Co3Ni2 (P4/mmm, tetragonal) (+2.25% (110) biaxial strain, out-of-plane dimension fixed) was studied in HSE06, where its mean density of states in a window of roughly ±0.2 eV centred on EF equals 0.440 states/eV per atom, its spin polarization near EF equals -51.30 % and its highest spin moment of any atom equals 2.151 μ_B.
Within PBEsol, In2CuAu3Sn3 (P3m1, trigonal) (remark: doubtful) is found to have a mean density of states in a window of roughly ±0.2 eV centred on EF of 0.299 states/eV per atom.
Rh4AuIn3 (P4/mmm) was studied in vdW-DF-cx, where its mean density of states in a window of roughly ±0.2 eV centred on EF equals 0.554 states/eV per atom.
C40 VSi2 (+1% (11-20) biaxial strain, out-of-plane dimension fixed) was studied in optB88-vdW, where its mean density of states in a window of roughly ±0.2 eV centred on EF equals 0.586 states/eV per atom.
In4NPSb2 (R3m, rhombohedral) (under biaxial strain of +1.5% in the (0001) plane) was studied in PBEsol, where its mean density of states in a window of roughly ±0.2 eV centred on EF equals 0.157 states/eV per atom, its strain-induced change in total energy equals 3.001 meV atom⁻¹ and its mean biaxial stress (tension positive) equals 1.251 GPa.
TiHfCN (P4/mmm, tetragonal) was studied in WC, where its mean density of states in a window of roughly ±0.2 eV centred on EF equals 0.291 states/eV per atom and its average Fermi velocity equals 6.755 10⁵ m/s.
Within r2SCAN, Ca2Pd6Ga (C2/m, monoclinic) is found to have a mean density of states in a window of roughly ±0.2 eV centred on EF of 0.326 states/eV per atom.
hcp Fe was studied in GW (G0W0 from PBEsol), where its mean density of states in a window of roughly ±0.2 eV centred on EF equals 1.193 states/eV per atom and its average Fermi velocity equals 3.446 10⁵ m/s.